Formula; Functional; Result
RbF (100) deposited on BaSiO3 (001); r2SCAN+rVV10 with HSE06 band edges; "valence offset (film less substrate) -2.02 eV; conduction offset (film less substrate) -0.735 eV"
WSi2/InGaAs2 (001); DFT-r2SCAN; interface energy 1.88 J/m²
CdO (100) deposited on MoSe2 (0001); r2SCAN+rVV10 with HSE06 band edges; "valence offset (film less substrate) -0.265 eV; conduction offset (film less substrate) -0.788 eV"
Na2Se (111)/AuBr (001) interface; r2SCAN+rVV10; "work of separation 0.250 J/m²; shortest distance across 3.07 Å; interface dipole -0.506 eV"